DFT results

| formula | symmetry | theory | magnetic moment per atom [μB per atom] |
|---|---|---|---|
| rhombohedral FeNi6 | R-3, #148 | r2SCAN meta-GGA | 1.0 |